Calculated properties

Calculations on adsorbed Ru(CH<sub>3</sub>C(CH)C(CH<sub>2</sub>)CH<sub>3</sub>)(CO)<sub>3</sub> on the (0001) surface of ruthenium with RPBE//rev-vdW-DF2 (remark: the same calculation in rev-vdW-DF2 missed its lab check) yield a formation energy taking Ru(s), CH<sub>4</sub>(g), H<sub>2</sub>O(g) and H<sub>2</sub>(g) as the reference states of 11.39 eV.
With DFT-r2SCAN, we obtain for a missing C atom near the interface of SiO<sub>2</sub> on the polar faces of 4H-SiC (0.6 Å into the 4H-SiC from interface 2, the C face, (000-1), of 4H-SiC against SiO2, at a site bonded to 4 Si, Fermi level at the VBM of 4H-SiC, against graphite) (remark: one site in one model; the defect moves or rebonds away from this site; not checked against measurements) an E<sub>f</sub> (q = +2) of 1.95 eV and an E<sub>f</sub> (q = +1) of 2.89 eV.
Calculations on F on O's site in amorphous InGaZnO4 (at an O site originally bonded to Zn at 1.96 Å, In at 2.03 Å, In at 2.08 Å, Fermi level at the conduction band minimum, against ½F2 and ½O2) with DFT-r2SCAN (remark: a learned potential made the glass; not checked against measurements; one site in one model) yield an E<sub>f</sub> (q = +1) of -0.98 eV.
Calculations on Ti(N(CH3)2)2 adsorbed on Al-terminated γ-TiAl(110) with optB88-vdW//rev-vdW-DF2 (remark: the same calculation in rev-vdW-DF2 missed its lab check) yield a formation energy taking Ti(s), CH<sub>4</sub>(g), NH<sub>3</sub>(g) and H<sub>2</sub>(g) as the reference states of 0.92 eV.
Calculations on oxygen interstitial (O_i) in amorphous Ga-Zn oxide with Ga:Zn = 1:5 (E<sub>F</sub> = E<sub>c</sub>, μ = ½E(O<sub>2</sub>), O_a–O_b peroxo species when q = 0, r(O_a–Ga) = 1.94 Å, r(O_a–Zn) = 2.05, 2.23 Å, r(O_b–Zn) = 1.97, 2.14 Å) with HSE06 (relaxed in HSE06) (remark: a learned potential made the glass; not checked against measurements, and a related check on crystals missed; one site in one model) yield an E<sub>f</sub> (q = 0) of 0.92 eV and an E<sub>f</sub> (q = -2) of -1.34 eV.
Calculations on CH<sub>2</sub>C(C)NH<sub>2</sub>/Co(0001) with r2SCAN+rVV10//rev-vdW-DF2 (remark: the same calculation in rev-vdW-DF2 missed its lab check) yield a ΔE<sub>f</sub> (vs. CH<sub>4</sub>(g), NH<sub>3</sub>(g), H<sub>2</sub>(g)) of 3.78 eV.
With RPBE//rev-vdW-DF2, we obtain for SiOC(CF3)(CHC(CF3)(O)) adsorbed on Rh(211) (remark: the same calculation in rev-vdW-DF2 missed its lab check) a ΔE<sub>f</sub> (references: H<sub>2</sub>O(g), CH<sub>4</sub>(g), SiH<sub>4</sub>(g), HF(g), H<sub>2</sub>(g)) of 8.93 eV.
Calculations on H_i near the interfaces of the Hf<sub>0.5</sub>Zr<sub>0.5</sub>O<sub>2</sub>/SiO<sub>2</sub>/Si(001) stack (2.8 Å into the amorphous SiO2 from interface 3, the second interface of SiO2 with Hf0.5Zr0.5O2, bonded to 1 O at charge +1, bonded to 1 Si at charge -1, Fermi level at the VBM of Si, against H2 molecules) with DFT-r2SCAN (remark: one site in one model; not checked against measurements) yield an E<sub>f</sub> (q = +1) of 0.23 eV.